Computed values

compound, case, theory, remark, Δ_rH(298 K) [eV]
reaction MoO2(acac)2(g) + Zn(C2H5)2(g) → Mo(s) + Zn(g) + CHCCCH(g) + 2 C2H4(g) + 6 CO(g) + 7 H2(g), acac: acetylacetonate, CCSD(T) with measured sublimation enthalpies, -, 12.52
the reaction Rh(acac)(cod)(g) + 53/2 N2O(g) → Rh(s) + 13 CO2(g) + 7 H2(g) + 53/2 N2(g) + 5/2 H2O(g), "acac: acetylacetonate, cod: 1,5-cyclooctadiene", ωB97M-V with measured sublimation enthalpies, this method missed its lab check, -79.85